First-principles data

formula	system	method	remark	lowest principal static k-value	intermediate principal component of the diagonalized static dielectric tensor	largest principal component of the total (electronic + ionic) static dielectric tensor
SrSnO3 in its perovskite form	(001) film at -2% biaxial strain, space group P21/m, pseudocubic axes a ≤ b, single domain at 0 K and fixed strain	DFT-PBEsol	not checked against measurements	14.1	15.8	18.7